Simulation summary

TiO2(B) (C2/m), (110) surface, 3.6 Å film by PBE -> electron affinity 4.2 eV [lab value: TiO2 (phase not stated): electron affinity = 4.8 eV (single crystal, (110) face, derived from measured work function minus bulk Fermi level depth, UPS and conductivity)]